{"formula": "Ba2IrNiO6", "sg": "#225", "case": "under biaxial strain of +3% in the (001) plane", "xc": "PBEsol", "volume [Å³ per atom]": 13.0}
{"formula": "Ni5Au", "sg": "#123", "xc": "r²SCAN", "formation energy [eV per atom]": 0.10}
{"formula": "RuRh3", "sg": "#221", "xc": "HSEsol", "remark": "doubtful: it includes the strain energy of another functional's geometry", "energy of mixing from Rh and Ru in the Fm-3m structure [meV/atom]": 13.64}
{"formula": "Nb3W2Mo", "sg": "#10", "case": "[001] axis strained uniaxially by +1.5%", "xc": "r²SCAN", "remark": "without LO-TO splitting", "highest zone-center phonon frequency [cm⁻¹]": 242}
{"formula": "YWN3", "sg": "#6", "case": "under biaxial strain of -1.2% in the (001) plane", "xc": "TASK", "calculated band gap [eV]": 1.34}
{"formula": "FeCu3Si6N6", "sg": "P-31m", "xc": "PBEsol+SOC", "density of states within about 0.4 eV of the Fermi level [states/eV per atom]": 0.692}
{"formula": "dhcp palladium", "case": "[11-20] axis strained uniaxially by -0.8%", "xc": "HSE12s", "calculated band gap [eV]": 0.00, "measured": "unstrained Pd (phase not stated): band gap 0 eV (a metal, no gap)"}
{"formula": "CoMnCr4Se8", "sg": "#216", "xc": "r²SCAN", "remark": "not the ground state", "calculated band gap [eV]": 0.45}